Calculated properties

pyrite-type NiS2 in Pa-3, (001) surface, 11.0 Å film by DFT (r2SCAN) (remark: doubtful: it includes the strain energy of another functional's geometry) -> surface energy 0.16 J/m2
AuAg$_3$ in P6$_3$/mmc, (0001) facet, 9.4 Å slab by revPBE (remark: doubtful: it includes the strain energy of another functional's geometry) -> surface energy 0.50 J/m2
Mg$_3$STe$_2$ in P$\bar{3}$m1, (11$\bar{2}$0) facet, 10.0 Å slab by PET-OMat-S (machine-learned potential) -> surface energy 0.49 J/m2
InAl$_2$As$_3$ in I$\bar{4}$m2, (100) facet, 8.2 Å slab by SCAN (remark: doubtful: it includes the strain energy of another functional's geometry) -> surface energy 0.75 J/m2
Pt2SnSi in Pmn21, (100) surface, 3.6 Å film by DFT (PBEsol) -> surface energy 1.10 J/m2
GaAlNP in P3m1, (11$\bar{2}$0) facet, 5.2 Å slab by MS2 (remark: doubtful: it includes the strain energy of another functional's geometry) -> surface energy 0.75 J/m2
α-PbF2 in Pnma, (010) surface, 7.7 Å film by DFT (r2SCAN) (remark: doubtful: it includes the strain energy of another functional's geometry) -> surface energy 0.33 J/m2
Au (gold), (001) facet, 10.4 Å slab by DFT (PBEsol) -> surface energy 1.18 J/m2; vs experiment: Au (Fm-3m): mean surface energy = 1.41 J/m² (near melting point)
Cu (copper), (111) facet, 8.4 Å slab by PW91 (remark: doubtful: it includes the strain energy of another functional's geometry) -> surface energy 1.27 J/m2; vs experiment: Cu (Fm-3m): mean surface energy = 1.725 J/m² (crystal-vapor)
TiTaGe$_2$Si$_2$ in F222, (110) facet, 4.2 Å slab by DFT (PBEsol) -> surface energy 1.51 J/m2
BaCu in P6$_3$/mmc, (10$\bar{1}$0) facet, 3.9 Å slab by DFT (PBE) -> surface energy 0.58 J/m2
ordered Mg$_{0.5}$Zn$_{0.5}$O in P3m1, (11$\bar{2}$0) facet, 6.6 Å slab by DFT (PBE) -> surface energy 1.09 J/m2
t-tellurium, (0001) facet, 4.0 Å slab by DFT (PBE) -> surface energy 0.39 J/m2
Al2AsP in P3m1, (11-20) surface, 11.9 Å film by LAK (remark: doubtful: it includes the strain energy of another functional's geometry) -> surface energy 0.87 J/m2
ScAlSb$_2$ in R3m, (11$\bar{2}$0) facet, 8.9 Å slab by DFT (LDA) (remark: doubtful: it includes the strain energy of another functional's geometry) -> surface energy 0.46 J/m2
HfO$_2$ (hafnium(IV) oxide) in P4$_2$/nmc, (100) facet, 7.1 Å slab by MS2 (remark: doubtful: it includes the strain energy of another functional's geometry) -> surface energy 1.17 J/m2
W$_2$MoGe$_2$Si$_4$ in Fmm2, (100) facet, 9.2 Å slab by rev-vdW-DF2 (remark: doubtful: it includes the strain energy of another functional's geometry) -> surface energy 2.25 J/m2
cubic potassium tetrahydridoborate in F$\bar{4}$3m, (110) facet, 7.1 Å slab by DFT (r2SCAN) (remark: doubtful: it includes the strain energy of another functional's geometry) -> surface energy 0.26 J/m2
TiSi (titanium monosilicide) in Cmmm, (100) facet, 9.0 Å slab by revPBE (remark: doubtful: it includes the strain energy of another functional's geometry) -> surface energy 1.27 J/m2
rock-salt strontium monoxide, (110) facet, 7.2 Å slab by DFT (PBEsol) -> surface energy 1.18 J/m2
Al$_6$AsP$_2$Sb$_3$ in Cm, (010) facet, 12.4 Å slab by PET-OMAD-S (machine-learned potential) -> surface energy 0.62 J/m2
LuGaO$_3$ in R3c, (11$\bar{2}$0) facet, 5.4 Å slab by DFT (PBE) -> surface energy 0.99 J/m2
ordered Hf$_{0.5}$Zr$_{0.5}$N in P$\bar{6}$m2, (11$\bar{2}$0) facet, 6.3 Å slab by DFT (PBEsol) -> surface energy 2.78 J/m2
BPS$_4$ (boron thiophosphate) in I$\bar{4}$, (100) facet, 13.2 Å slab by DFT (LDA) (remark: doubtful: it includes the strain energy of another functional's geometry) -> surface energy 0.79 J/m2
PbSnTe$_2$ in R$\bar{3}$m, (11$\bar{2}$0) facet, 8.9 Å slab by DFT (PBE) (remark: doubtful: it includes the strain energy of another functional's geometry) -> surface energy 0.20 J/m2
Ge$_2$Sb$_2$Te$_5$ (GST225) in Cm, (010) facet, 9.0 Å slab by DFT (PBEsol) -> surface energy 0.25 J/m2
fcc elemental magnesium, (311) facet, 6.8 Å slab by DFT (r2SCAN) -> surface energy 0.81 J/m2; vs experiment: Mg (P63/mmc): mean surface energy = 0.79 J/m²
ThReB$_4$ in Cmmm, (010) facet, 9.5 Å slab by DFT (r2SCAN) -> surface energy 2.38 J/m2
Sn$_4$As$_3$ in R$\bar{3}$m, (10$\bar{1}$1) facet, 10.6 Å slab by DFT (r2SCAN) (remark: doubtful: it includes the strain energy of another functional's geometry) -> surface energy 0.49 J/m2
C54 titanium digermanide in Fddd, (100) facet, 5.0 Å slab by MS2 (remark: doubtful: it includes the strain energy of another functional's geometry) -> surface energy 1.73 J/m2
CuPt-ordered In$_{0.5}$Al$_{0.5}$P, (11$\bar{2}$0) facet, 8.1 Å slab by DFT (r2SCAN) (remark: doubtful: it includes the strain energy of another functional's geometry) -> surface energy 0.81 J/m2
MgCuSn in F-43m, (110) surface, 4.4 Å film by DFT (PBEsol) -> surface energy 0.96 J/m2